{"formula": "Pt(111) (clean surface)", "case": "ordered monolayer of the thiol C11H24OS (R-SH → RS* + ½ H2, R = 11-hydroxyundecyl), 3.75 molecules per nm², 1 per cell", "xc": "optB88-vdW on rev-vdW-DF2 geometries", "remark": "not checked against measurements", "reaction energy per molecule (from the uncoated surface and the gas, negative if favourable) [eV]": -2.84}